1. YIr3Ga2 (P6mm): DFT (r2SCAN) heat of formation -0.7 eV/atom
2. K<sub>3</sub>Ba<sub>2</sub>Bi<sub>3</sub> (Fmmm): r2SCAN+rVV10 volume per atom 43 Å³ per atom
3. ordered Na<sub>0.5</sub>Li<sub>0.5</sub>Br (Pmc2<sub>1</sub>): DFT (r2SCAN) ion-clamped dielectric constant 2.43, lowest Γ-point optical vibrational wavenumber 29 cm-1, maximum phonon frequency ω<sub>max</sub> at Γ (with NAC) 358 cm-1, mean wavenumber of the polar vibrational modes 167 cm-1
4. BaPb(CO<sub>3</sub>)<sub>2</sub> (Pmm2): DD-r2SCANH with spin-orbit coupling difference between the lowest direct and fundamental band gaps (E<sub>dir</sub> − E<sub>g</sub>) in DD-r2SCANH 0.33 eV
5. RbTlBi<sub>2</sub>S<sub>4</sub> (C2): DFT (r2SCAN) maximum eigenvalue of the hole effective-mass tensor 1.03 m0, splitting between the top two valence bands at the VBM 0.82 eV, closest approach in energy of the next band to the lowest conduction band in the vicinity of the CBM 0.24 eV, minimum splitting between the top two valence bands near the VBM 0.60 eV, energy separation between the CBM and the opposite-spin conduction band edge 0.00 eV, magnitude of the exchange splitting of the valence band edge 0.00 eV
6. SiAsH (Pnma): HSE06+D3 calculated direct gap E<sub>g</sub>^dir 2.30 eV, calculated density 3.55 g/cc, energy above the lowest-energy combination of other phases 29 meV atom⁻¹
7. KNH<sub>2</sub> (P2<sub>1</sub>/m): the Bethe-Salpeter equation (on r2SCAN's bands) total oscillator strength per unit volume of the lowest-energy bright exciton 1.34 per nm³, E(S<sub>1</sub>) − E(T<sub>1</sub>) 259.8 meV, S<sub>1</sub> exciton binding energy (BSE) 0.969 eV, first bright exciton energy above S<sub>1</sub> 0.000 meV
8. ordered Sn<sub>0.5</sub>Si<sub>0.5</sub>O<sub>2</sub> (Cmmm): hybrid DFT (HSE06) volume per atom 10 Å³ per atom
9. BeSnF4 (Pbcn): r2SCAN+rVV10 heat of formation -2.9 eV/atom
10. Mg<sub>2</sub>P<sub>2</sub>Se<sub>6</sub> (R-3): r2SCAN with independent particles and HSE06's gap independent-particle electronic dielectric constant 5.97, V-number 12.8, polarization anisotropy of the absorption onset 0.21 eV, maximum theoretical power conversion efficiency (PCE) of a solar absorber layer 500 nm thick 1.6 %, linear absorption coefficient at a wavelength of 589 nm 0.00 per μm
11. Li<sub>4</sub>PdH<sub>4</sub> (Cmcm): DFT (r2SCAN) calculated VBM–CBM gap 1.2 eV
12. HAsO<sub>2</sub> (Pca2<sub>1</sub>): hybrid DFT (HSE06) calculated VBM–CBM gap 4.9 eV